Simulation summary

formula, system, functional, remark, transition-state energy relative to the separated reactants [eV], ΔE‡ (from the adsorbed state) [eV], "shift of the transition-state energy by the inhibitor, inhibited less uninhibited surface, each at its best site [eV]", E(adsorbed products) − E(separated reactants) [eV]
amorphous SiO2 with 4.1 OH per nm², "reaction O-H* + Ru(chd)(CO)3 → O-Ru(CO)3(chd·H)* (Ru(chd)(CO)3 = tricarbonyl(1,3-cyclohexadiene)ruthenium) at a full inhibitor layer of butylphosphonic acid (bound by BuPO3H2 + OH* → PC4H10O3* + H2O; 3.4 per nm²), less one molecule per cell,, 1.45 nm² cell", HSE06-D3(BJ)//r2SCAN+rVV10, not checked against measurements; one patch of a glass that a learned potential made; the slab has a lower form, 1.95, 2.81, 2.09, 0.69